Computed values

1. Nb₂CuSi₂ in P4/mbm: r²SCAN+rVV10 formation energy -0.41 eV per atom